First-principles data

monoclinic cobalt diarsenide was studied in DFT-r2SCAN, where its DOS effective mass md* of the conduction band equals 1.9 mₑ, its conduction band effective density of states Nc at room temperature equals 6.4e+19 cm^-3, its energy separation between the two lowest conduction bands equals 0.00 eV, its hole effective mass equals 0.56 mₑ, its m*_DOS,h equals 0.99 mₑ and its valence band effective density of states Nv at room temperature equals 2.5e+19 cm^-3.